{"formula": "Ti3Ta2V4C6", "sg": "No. 12", "xc": "r²SCAN", "enthalpy of formation [eV per atom]": -0.76}
{"formula": "Tl4TiO4", "sg": "No. 82", "case": "start: r²SCAN", "xc": "GW (G0W0 from r2SCAN)", "calculated energy gap [eV]": 2.81}
{"formula": "Sr3SnS4", "sg": "Pmmm", "xc": "r2SCAN+rVV10", "G [GPa]": 33, "modulus of elasticity [GPa]": 82}
{"formula": "BaZrN2", "sg": "No. 33", "xc": "r²SCAN", "r2SCAN electronic dielectric constant": 5.91}
{"formula": "Sc2NiAs", "sg": "No. 26", "xc": "r²SCAN", "K0 [GPa]": 110}
{"formula": "Pd2Cu(0001) surface", "sg": "No. 164", "case": "slab: large", "xc": "BEEF-vdW, on RPBE's structures", "E_ads(O) from BEEF-vdW [eV]": 1.60, "BEEF-vdW-computed energy of adsorption for OH [eV]": 0.93, "BEEF-vdW adsorption energy of O relative to that of OH [eV]": 0.67}
{"formula": "SrTh2GeBiSb", "sg": "P3m1", "xc": "r2SCAN+rVV10", "net magnetization [μB/atom]": 0.00}
{"formula": "CrV2O5", "sg": "No. 63", "xc": "r²SCAN", "net magnetization [μB/atom]": 0.75}